Computed values

Formula  Symmetry  Case  Theory  EA [eV]
RbGeCl3 (rubidium germanium trichloride)  P2_1/m  (100)-oriented surface, 21.9 Å film  DFT (PBEsol)  2.17
BAlP2(11-20) surface  R3m  8.8 Å film  DFT (PBE)  4.64